DFT results

MACE-MPA-0 (machine-learned potential) gives rhombohedral TiWCo₃Al₃ (space group #166) a frequency of the lowest Γ-point optical mode (negative values denote imaginary frequencies) of -52.20 cm⁻¹.

PBE+D3(BJ) predicts that hexagonal SnMoS₄ (space group #187) (+4.5% uniaxial strain along [0001], other dimensions held) has a frequency of the lowest Γ-point optical mode (negative values denote imaginary frequencies) of 13.76 cm⁻¹.